{"formula": "nickel disilicide", "sg": "Fm-3m, No. 225", "case": "H at a vacancy trap on the Ni sublattice, H next to 2 Si", "xc": "r2SCAN+rVV10 on rescaled r2SCAN geometries", "remark": "not checked against measurements", "binding energy of interstitial H to the vacancy (positive if they attract, without zero-point energy) [eV]": 0.68, "binding energy of interstitial H to the vacancy (positive if they attract, with zero-point energy from r2SCAN) [eV]": 0.65}
{"formula": "Ta4N5", "sg": "I4/m, No. 87", "case": "H at a vacancy trap on the Ta sublattice, H next to 1 N", "xc": "RPBE on rescaled r2SCAN geometries", "remark": "not checked against measurements", "binding energy of interstitial H to the vacancy (positive if they attract, without zero-point energy) [eV]": 1.08, "binding energy of interstitial H to the vacancy (positive if they attract, with zero-point energy from r2SCAN) [eV]": 1.09}
{"formula": "titanium carbosilicide", "sg": "P6_3/mmc, No. 194", "case": "H at a vacancy trap on the Ti sublattice, the lowest of the inequivalent Ti sites, H next to 3 Ti, one Si atom moved from its own site to a site of Ti", "xc": "PBEsol on rescaled r2SCAN geometries", "remark": "not checked against measurements; the lone vacancy reconstructs, with one Si atom moved from its own site to a site of Ti", "binding energy of interstitial H to the vacancy (positive if they attract, without zero-point energy) [eV]": 1.18, "binding energy of interstitial H to the vacancy (positive if they attract, with zero-point energy from r2SCAN) [eV]": 1.11}
{"formula": "cobalt monosilicide", "sg": "P2_13, No. 198", "case": "H at a vacancy trap on the Co sublattice, H next to 2 Co and 1 Si", "xc": "r2SCAN+rVV10 on rescaled r2SCAN geometries", "remark": "not checked against measurements", "binding energy of interstitial H to the vacancy (positive if they attract, without zero-point energy) [eV]": 0.24, "binding energy of interstitial H to the vacancy (positive if they attract, with zero-point energy from r2SCAN) [eV]": 0.26}